Computed values

Task: estimate the r²SCAN result for Bi3SbSi2O10 (space group P1) (remark: doubtful: the cell and its end members may not have kept one structure).
Answer: Bi2SiO5–Sb2SiO5 mixing energy (Cmc21 endmembers as reference) 1.536 meV/atom